Calculated properties

DFT-r2SCAN gives Ga on Ge's site next to interstitial F in diamond-cubic Ge (Fd-3m) (at the measured lattice, charge 0) an average partial charge from Bader analysis of 2 germanium atoms 4.4 Å away from the defect center of -0.01 e. DFT-r2SCAN predicts that a Ge substitutional on Al paired with a Si substitutional on Al (GeAl–SiAl) in wurtzite aluminum nitride (charge 0, atom: Ge with 3 N at 2.00 to 2.02 Å, part of the defect) has a ground-state Bader charge of Ge of 1.00 e.